At the PBEsol level, a (001) film of Sr2SbBr (roughly 10 Å in thickness, a {100} face of the cubic parent, outermost antimony substituted with arsenic) shows an ionization energy of 3.52 eV.